DFT results

5-atom Ti cluster on bare Ta-terminated θ-TaN(0001), no chemical reaction with the support / DFT-PBEsol (remark: the same calculation in r2SCAN+rVV10 missed its lab check) / energy of the heaped or upright form less the flat-lying form 1.80 eV
amorphous Al2O3 surface with OH at an areal density of 7.2 nm⁻², Cl atom (bonded to Si; Cl-Si 2.03 Å; one of 4 alike) of intact adsorbed Si2Cl6, adsorption density 0.90 nm⁻² / r2SCAN ΔSCF on r2SCAN+rVV10 geometries (remark: not checked against measurements; one small patch, and a learned potential made the glass; the surface is metastable, as it has a lower form; a bond of the surface opens) / Cl 2p3/2 core-level shift with respect to Si-bound Cl in gaseous Si2Cl6 -1.65 eV / ΔBE_initial(Cl 2p3/2) vs. Cl bonded to Si in Si2Cl6(g) -0.91 eV / core-hole screening part of the Cl 2p3/2 CLS relative to Cl bonded to Si in an isolated Si2Cl6 molecule -0.74 eV
Al7GaN8 (Cm), C at the Al position, ordered alloy, Wyckoff position 4b coordinated by 4 N atoms at 1.89 Å on average, using elemental reservoirs / rev-vdW-DF2 with HSE06 band edges (remark: not checked against measurements) / formation energy for EF in the middle of the band gap 6.22 eV / thermodynamically stable charge state at EF = E_VBM + Eg/2 1 e
interstitial N2 in low-density a-InGaZnO4 (5.24 g/cm³), at a void-edge site hosting molecular N2 at q = 0, one N coordinated to Zn at 2.26 Å, the other not metal-coordinated, EF = EC, N2 gas reference / HISS (remark: a learned potential made the glass; not checked against measurements; without dispersion; one site in one model) / charged-state formation energy (q = 0) 0.13 eV